First-principles data

At the r²SCAN level, MgF2 [P42/mnm, #136] (rutile-type, [010] shear of (001) planes, otherwise stress-free) shows a distance between the Mg-F neighbours that the load stretches most (at 17.5% shear strain) of 1.988 Å, a distance between the Mg-F neighbours that the load stretches most (at 21% shear strain) of 1.996 Å, a distance between the Mg-F neighbours that the load stretches most (at 24.5% shear strain) of 2.007 Å, a distance between the Mg-F neighbours that the load stretches most (at 28% shear strain) of 2.024 Å, a distance between the Mg-F neighbours that the load stretches most (at 31.5% shear strain) of 2.047 Å and a distance between the Mg-F neighbours that the load stretches most (at 33.2% shear strain) of 2.071 Å.